DFT results

RPBE//r²SCAN+rVV10 gives the etch step HCl(g) → Cl (on 1 Ga) + H (on 1 As) (HCl splitting its H-Cl bond, starting over Ga and As) on bare GaAs(110) (1.35 nm² cell) (remark: not checked against measurements; a barrierless path may exist; a lower path may exist) an activation energy from the adsorbed state of 0.47 eV, a transition-state energy relative to the separated reactants of 0.56 eV, an E$_{a}$ (reverse) of 1.29 eV and an overall activation energy (maximum energy increase from any state to any subsequent state) of 0.56 eV.
DFT (r2SCAN) gives costibite (CoSbS) (relaxed using the r2SCAN functional, a the shortest axis and c the longest) (remark: its Fermi surface is small, so slight doping could change this greatly; it has a gap, or nearly one, in some functional, so may be no metal) a ballistic-limit conductance per cross-sectional area, current crossing the (001) plane of 0.0137 ×10¹⁵ S/m², a ballistic-limit conductance per cross-sectional area, current crossing the (100) plane of 0.0160 ×10¹⁵ S/m², a ballistic-limit conductance per cross-sectional area, current crossing the (010) plane of 0.0122 ×10¹⁵ S/m², a ballistic-limit conductance per cross-sectional area, current crossing the (110) plane of 0.0150 ×10¹⁵ S/m², a ballistic-limit conductance per cross-sectional area, current crossing the (101) plane of 0.0155 ×10¹⁵ S/m² and a ballistic-limit conductance per cross-sectional area, current crossing the (011) plane of 0.0125 ×10¹⁵ S/m².
B2GP-PLYP-D3(BJ)//ωB97X-D3(BJ) predicts that the gas-phase ion-pair formation e⁻ + TeH(SiMe3) → TeH⁻ + SiMe3⁺ + e⁻ (remark: not checked against measurements) has a thermodynamic energy threshold E$_{thr}$ at 0 K of 7.15 eV.
HSE06 on r²SCAN geometries predicts that an O atom (bonded to 2 In and 2 Ga; 2.35 Å from the defect) at interstitial H (charge +1; as a hydroxyl; nearest metals Ga at 2.4 Å, Zn at 2.4 Å, Zn at 2.5 Å, Zn at 2.8 Å and Ga at 2.9 Å) in glassy InGaZnO$_{4}$ (remark: such values missed their lab check; a learned potential made the glass) has a C_Q (e²qQ/h) of ¹⁷O of 2.82 MHz.
DFT (r2SCAN) gives an O atom (bonded to 3 Ga at 1.83 to 1.91 Å) in glassy Ga$_{2}$O$_{3}$ (quenched sample no. 4, free of defects) (remark: such values missed their lab check; a learned potential made the glass) a C_Q (e²qQ/h) of ¹⁷O of 5.24 MHz and a η$_{Q}$ of 0.46.
DFT (r2SCAN) predicts that a Zn atom (bonded to 4 O; 2.55 Å from the defect) at interstitial H (charge -1; as a hydroxyl; nearest metals Zn at 2.5 Å, In at 2.5 Å, Zn at 2.6 Å, Zn at 2.6 Å and In at 2.7 Å) in amorphous 1:1:4 indium-gallium-zinc oxide (remark: such values missed their lab check; a learned potential made the glass; it may ionize in a larger cell; metals trap two of the electrons, and in HSE06 such forms are almost never as stable as charge +1; includes a lasting rearrangement of the glass) has a C_Q(⁶⁷Zn) of 14.2 MHz and a η$_{Q}$ of 0.79.
RPBE ΔSCF on r²SCAN+rVV10 geometries predicts that an S atom (in SH; bonded to H, and to 3 Mo of the surface) of reacted H2S (split into SH (on Mo) and H (on Mo)) on Mo(110) with half a monolayer of O adsorbed at three-fold hollows in a (2×1) pattern (coverage 0.89 × 10¹⁴ cm⁻²) (remark: not checked against measurements; other products may be lower) has an E$_{B}$(S 2p3/2) + Φ(adsorbate-free surface) − E$_{B}$(S 2p3/2 of S bonded to 2 H in gas-phase H$_{2}$S) of -3.13 eV.
r²SCAN+rVV10 gives a C atom (in C5H7O2; bonded to H and 2 C) of reacted acetylacetone (enol) (split into C5H7O2 (on Hf) and H (on O)) on bare m-HfO$_{2}$($\bar{1}$11) surface (coverage 0.76 × 10¹⁴ cm⁻²) (remark: other products may be lower) a C-H bond distance of 1.08 angstrom, a C-C bond distance of 1.40 angstrom and a height above the topmost non-hydrogen atom of the adsorbate-free surface of 2.4 angstrom.